DFT results

DyIrSi3 (I4mm, no. 107)
functional: r2SCAN
remark: doubtful: the cells may be in different spin or electronic states, so their differences needn't come from the stated change
magnetic moment: 0.92 μB per atom

CaZnOTe (P63mc, no. 186), on the lattice of SrZnOTe
functional: evGW0@r2SCAN
computed bandgap energy: 2.91 eV

Li2BaSnO4 (I-42m, no. 121)
functional: PBEsol
CBM effective mass: 0.44 mₑ

TiZr2V (F-43m, no. 216)
functional: MACE-MPA-0 (machine-learned potential)
lowest zone-center optical phonon frequency (negative if imaginary): -63.14 cm⁻¹

MgTiCu4 (F-43m, no. 216), on the lattice of MgHfCu4
functional: r2SCAN
average distance from each atom to its closest neighbor: 2.605 Å
mean Ti-site bond distance (CN = 16): 2.922 Å

VMoN (Imma), on the lattice of TiMoN
functional: HSE06
mean density of states in a window of roughly ±0.2 eV centred on EF: 0.351 states/eV per atom

BaZn2Al (R-3m, no. 166)
functional: vdW-DF3-opt2
ΔEf: -0.22 eV/atom

MgYPd4 (F-43m, no. 216)
functional: PBEsol
density: 8.599 g cm⁻³
average distance from each atom to its closest neighbor: 2.784 Å
a: 7.467 Å
mean Pd-site bond distance (CN = 6): 2.640 Å

CsAlSi (P-6m2, no. 187)
functional: optB88-vdW
remark: doubtful: the gap is so narrow that the bands may be inverted
directional harmonic mean hole mass ⟨1/mh*⟩⁻¹: 0.601 mₑ

LaScNi2Sn2 (P-3m1, no. 164), at 2 GPa
functional: HISS
lowest zone-center optical phonon frequency (negative if imaginary): 97.90 cm⁻¹

K5AuP2 (R-3m, no. 166)
functional: r2SCAN
remark: doubtful
directional harmonic mean hole mass ⟨1/mh*⟩⁻¹: 2.566 mₑ

In2Al4P5As (P3m1, no. 156)
functional: r2SCAN
lowest zone-center optical phonon frequency (negative if imaginary): 42.95 cm⁻¹
one-third of the trace of the high-frequency dielectric tensor: 8.131
direction-averaged n(0): 2.852
Δn (ne − no): 0.030

Ca2H2BrI (P4mm, no. 99)
functional: HSE06
lowest zone-center optical phonon frequency (negative if imaginary): 58.82 cm⁻¹

NbWMo2Se8 (Pmm2, no. 25)
functional: LDA
remark: doubtful: it includes the strain energy of another functional's geometry
ΔEf: -0.73 eV/atom

K2NaNbSe4 (I-42m, no. 121)
functional: HISS
V/N: 30.2 Å³/atom

YSc3In2N6 (P3m1, no. 156)
functional: optB86b-vdW
directional harmonic mean hole mass ⟨1/mh*⟩⁻¹: 0.417 mₑ